HSE run on ZrGe2Si3N8 (space group Cc) (remark: doubtful) finished: hole mass (harmonic mean over directions) = 1.798 m_e
GGA-PBEsol run on Rb2Ge3Te5 (space group C2/m) finished: volume = 35.0 Å³/atom
MGGAC run on Cu2Fe (space group P2_1/m), [100], [010] shear strain component = +4.5% (remark: not the ground state) finished: magnetic moment = 0.00 μB/atom
evGW0@r2SCAN run on Al3GaInY2N7 (space group Cm) finished: theoretical band gap = 2.80 eV
HSE run on Tl2VSCl5 (space group I4mm), +2% biaxial strain in the (001) plane finished: theoretical band gap = 2.03 eV
GGA-PBEsol run on InAu4Sb3 (space group Cmmm), biaxially strained by -0.75% in the (010) plane finished: density of states within about 0.2 eV of the Fermi level = 0.455 states/eV per atom, energy relative to the unstrained cell = 1.598 meV/atom, mean in-plane stress, positive in tension = -1.462 GPa
GGA-PBEsol run on LaMnGe (space group P4/nmm), -2% uniaxial strain along [001] finished: volume = 20.3 Å³/atom
G0W0+BSE run on TaNa2CsSe3O (space group Cm), P = 3 GPa finished: binding energy of the lowest direct exciton = 0.919 eV, energy of the lowest bright exciton = 3.885 eV, refractive index at 589 nm with excitons = 2.206